We ran HSE06-D3(BJ)//r2SCAN+rVV10 on the reaction SiH3Cl(g) → SiH3* + Cl* (dissociative adsorption) at two top atoms that surface each other across a trough (bare Si and bare Si) on otherwise hydrogen-terminated Si(110) surface (1.25 nm² cell) (remark: not checked against measurements) and found that its adsorption energy prior to reaction, negative for binding is -0.37 eV and its reaction energy with the separated reactants as the zero of energy, to the product is -2.53 eV.